First-principles data

AsCa2Cu2Sb (No. 187) by MS0 (remark: doubtful: the average over energy may be far from the value at the Fermi level itself, and can even change the other way) => mean density of states in a window of roughly ±0.4 eV centred on E_F 0.227 states/eV per atom
MnIr2Ni6 (P-1), (001) surface, 21.6 Å film by DFT-PBEsol (remark: not the ground state) => surface energy γ 2.77 J/m2
AuBe12 (No. 139), Cu atom occupying an Au lattice site (Cu_Au), 1 out of 4 by DFT-r2SCAN => unit cell dimension a 7.297 Å, c lattice constant 4.248 Å, mean dopant-site bond length (CN = 20) 2.684 Å, volumetric strain based on volume per atom -0.984 %
Al2Ga5Sb7 (No. 1), Si atom occupying a Ga lattice site (Si_Ga) (site 1 of 3), 1 out of 10 by DFT-HSE06 (remark: doubtful) => substitution energy 1.75 eV
LuPt2Si2 (No. 129), Sc atom occupying a Lu lattice site (Sc_Lu), 1 out of 8 by r2SCAN+SOC => substitution energy 0.31 eV
C2NaO2 (No. 14), N atom occupying an O lattice site (N_O) (4-fold site), dopant: N, 6.25% by LAK => M_tot per cell 1 μB, maximum site-projected spin moment 0.449 μB
FeNi3 (No. 194), (0001) face, 4.0 Å slab by r2SCAN+rVV10 => mean density of states in a window of roughly ±0.2 eV centred on E_F 0.856 states/eV per atom, degree of spin polarisation around E_F -61.00 %, maximum site-projected spin moment 3.244 μB
Ga4Al3N7 (Imm2) by PET-OMAD-S (machine-learned potential) => mean atomic volume 11.0 Å³/atom
PtS5SeSn2, neutral vacant Sn site (Va_Sn) (next to 6 S) in a sheet, 27-atom supercell by EV93 (remark: doubtful) => E_vac − E_CBM 4.05 eV
Nb3Ta10 (No. 2), (010) face, 5.4 Å slab by DFT-PBEsol => work function φ 3.93 eV
Ti4Nb4Mo7Pb (Imma), far pair by vdW-DF3-opt1 => mean density of states in a window of roughly ±0.4 eV centred on E_F 0.966 states/eV per atom
Ag2CO3 (P21/m) by AM05 => theoretical largest spacing between adjacent energy levels near the Fermi level 0.495 eV, theoretical electronic gap between occupied and empty levels 0.495 eV [lab value: band gap = 2.5 eV (monoclinic)]
Mg2PdAu8 (C2/m), (001) surface, 18.6 Å film by DFT-PBEsol => work function φ 4.81 eV
LiO8Sb3 (No. 14), neutral O self-interstitial (O_i), vs. pure elements, 48 atoms/cell by DFT-PBEsol (remark: doubtful: the cell isn't fully relaxed) => ΔE_f 2.10 eV
Co2CuTa (No. 225), Nb atom occupying a Ta lattice site (Nb_Ta), 1 out of 8 by DFT-r2SCAN (remark: doubtful: it includes the strain energy of another functional's geometry) => substitution energy 0.20 eV
CaNb6Sn6 (No. 191), Pb atom occupying a Sn lattice site (Pb_Sn) (site 2 of 3), 1 out of 18 by DFT-PBEsol => mean density of states in a window of roughly ±0.4 eV centred on E_F 0.530 states/eV per atom